First-principles data

PBE0-D3(BJ)/SMD//B3LYP-D4 with no outer waters predicts that the aqueous conversion of [NbO(O2)(OH)2(H2O)2]⁻ (distorted pentagonal bipyramidal, singlet, ligand bound by 2 O) to [NbO(O2)(OH)2(H2O)]⁻ (octahedral, singlet, ligand bound by 2 O) (balanced by liquid water; ligand, in any protonation state: peroxide) (remark: not checked against measurements) has a standard Gibbs energy difference (products − reactants) at 25 °C of -11.4 kJ/mol.
LC-ωPBE-D3(BJ)/SMD//B3LYP-D4 with no outer waters gives the aqueous conversion of [Co(NH3)4(H2O)2]²⁺ (octahedral, quartet) to [Co(NH3)4]²⁺ (tetrahedral, quartet) (balanced by liquid water) (remark: not checked against measurements) a standard Gibbs energy difference (products − reactants) at 25 °C of -18.4 kJ/mol.
LC-ωPBE-D3(BJ)/SMD//B3LYP-D4 with no outer waters predicts that the aqueous conversion of [Ni(C7H3NO4)(H2O)3] (octahedral, triplet, ligand bound by 2 carboxyl O and 1 ring N) to [Ni(C7H3NO4)(H2O)4] (octahedral, triplet, ligand bound by 1 carboxyl O and 1 ring N) (balanced by liquid water; ligand, in any protonation state: dipicolinate) (remark: not checked against measurements) has a standard Gibbs energy difference (products − reactants) at 25 °C of 23.8 kJ/mol.
LC-ωPBE-D3(BJ)/SMD//B3LYP-D4 with no outer waters predicts that the aqueous conversion of [Fe(H2P2O7)(H2O)4]⁺ (octahedral, sextet, ligand bound by 2 phosphoryl O, protonated at phosphoryl O ×2) to [Fe(H2P2O7)(H2O)5]⁺ (octahedral, sextet, ligand bound by 1 phosphoryl O, protonated at phosphoryl O ×2) (balanced by liquid water; ligand, in any protonation state: pyrophosphate) (remark: not checked against measurements) has a standard Gibbs energy difference (products − reactants) at 25 °C of 11.7 kJ/mol.
r2SCAN-D4/SMD//B3LYP-D4 with no outer waters gives the aqueous conversion of [Ti(H2PO2)(OH)3(H2O)2] (distorted octahedral, singlet, ligand bound by 1 O) to [TiO(H2PO2)(OH)(H2O)2] (trigonal bipyramidal, singlet, ligand bound by 1 O) (balanced by liquid water; ligand, in any protonation state: hypophosphite) (remark: not checked against measurements) a standard Gibbs energy difference (products − reactants) at 25 °C of 17.3 kJ/mol.
r2SCAN-D4/SMD//B3LYP-D4 with no outer waters gives the aqueous conversion of [Ce(OH)3(H2O)3] (distorted octahedral, doublet) to [Ce(OH)3(H2O)2] (trigonal bipyramidal, doublet) (water in the balanced reaction taken as liquid) (remark: not checked against measurements; Ce's f orbital was held fixed, which can move it by several kJ/mol) a standard Gibbs energy difference (products − reactants) at 25 °C of -1.1 kJ/mol.
r2SCAN-D4/SMD//B3LYP-D4 with no outer waters gives the aqueous conversion of [Ti(C6H5O2)(OH)(H2O)4]²⁺ (octahedral, singlet, ligand bound by 1 phenolic O, protonated at phenolic O) to [TiO(C6H6O2)(H2O)4]²⁺ (octahedral, singlet, ligand bound by 1 phenolic OH, protonated at coordinated phenolic O and phenolic O) (balanced by liquid water; ligand, in any protonation state: catecholate) (remark: not checked against measurements) a standard Gibbs energy difference (products − reactants) at 25 °C of 34.9 kJ/mol.
ωB97M-V/SMD//B3LYP-D4 with no outer waters gives the aqueous conversion of [Cd(HPO4)(H2O)5] (distorted octahedral, singlet, ligand bound by 1 phosphoryl O, protonated at phosphoryl O) to [Cd(HPO4)(H2O)4] (trigonal bipyramidal, singlet, ligand bound by 1 phosphoryl O, protonated at phosphoryl O) (balanced by liquid water; ligand, in any protonation state: phosphate) (remark: not checked against measurements) a standard Gibbs energy difference (products − reactants) at 25 °C of -3.9 kJ/mol.
ωB97M-V/SMD//B3LYP-D4 with no outer waters predicts that the aqueous conversion of [Ce(C4H4O6)(H2O)6]⁺ (dodecahedral, doublet, ligand bound by 2 carboxyl O, protonated at alcohol O ×2) to [Ce(C4H4O6)(H2O)5]⁺ (dodecahedral, doublet, ligand bound by 1 alcohol OH and 2 carboxyl O, protonated at alcohol O and coordinated alcohol O) (balanced by liquid water; ligand, in any protonation state: L-tartrate) (remark: not checked against measurements) has a standard Gibbs energy difference (products − reactants) at 25 °C of 1.2 kJ/mol.
PBE0-D3(BJ)/SMD//B3LYP-D4 with no outer waters predicts that the aqueous conversion of [Cu(CH2N5)(OH)(H2O)3] (square pyramidal, doublet, ligand bound by 1 ring N) to [Cu(CH2N5)(OH)(H2O)2] (square planar, doublet, ligand bound by 1 ring N) (balanced by liquid water; ligand, in any protonation state: 5-aminotetrazolate) (remark: not checked against measurements) has a standard Gibbs energy difference (products − reactants) at 25 °C of -0.8 kJ/mol.
LC-ωPBE-D3(BJ)/SMD//B3LYP-D4 with no outer waters gives the aqueous conversion of [Cu(NH3)(H2O)2]⁺ (distorted T-shaped, singlet) to [Cu(NH3)(H2O)]⁺ (linear, singlet) (water in the balanced reaction taken as liquid) (remark: not checked against measurements) a standard Gibbs energy difference (products − reactants) at 25 °C of -4.7 kJ/mol.
PBE0-D3(BJ)/SMD//B3LYP-D4 with no outer waters predicts that the aqueous conversion of [LaCl(H2O)7]²⁺ (square antiprismatic, singlet) to [LaCl(H2O)8]²⁺ (tricapped trigonal prismatic, singlet) (water in the balanced reaction taken as liquid) (remark: not checked against measurements) has a standard Gibbs energy difference (products − reactants) at 25 °C of 3.8 kJ/mol.
LC-ωPBE-D3(BJ)/SMD//B3LYP-D4 with no outer waters predicts that the aqueous conversion of [In(NH2OH)3(H2O)3]³⁺ (octahedral, singlet, ligand bound by 3 O on N, protonated at amine N ×3) to [In(NH2OH)3(H2O)4]³⁺ (pentagonal bipyramidal, singlet, ligand bound by 3 O on N, protonated at amine N ×3) (balanced by liquid water; ligand, in any protonation state: hydroxylamine) (remark: not checked against measurements) has a standard Gibbs energy difference (products − reactants) at 25 °C of 23.8 kJ/mol.
ωB97M-V/SMD//B3LYP-D4 with no outer waters predicts that the aqueous conversion of [Hf(C2H3O2)2(OH)2(H2O)2] (pentagonal bipyramidal, singlet, ligand bound by 3 carboxyl O) to [Hf(C2H3O2)2(OH)2(H2O)2] (octahedral, singlet, ligand bound by 2 carboxyl O) (ligand, in any protonation state: acetate) (remark: not checked against measurements) has a standard Gibbs energy difference (products − reactants) at 25 °C of -0.2 kJ/mol.
PBE0-D3(BJ)/SMD//B3LYP-D4 with no outer waters gives the aqueous conversion of [SnF(H2O)5]³⁺ (octahedral, singlet) to [SnF(H2O)6]³⁺ (capped trigonal prismatic, singlet) (water in the balanced reaction taken as liquid) (remark: not checked against measurements) a standard Gibbs energy difference (products − reactants) at 25 °C of 13.1 kJ/mol.
PBE0-D3(BJ)/SMD//B3LYP-D4 with no outer waters predicts that the aqueous conversion of [CuF2(H2O)4] (octahedral, doublet) to [CuF2(H2O)2] (square planar, doublet) (water in the balanced reaction taken as liquid) (remark: not checked against measurements) has a standard Gibbs energy difference (products − reactants) at 25 °C of -8.3 kJ/mol.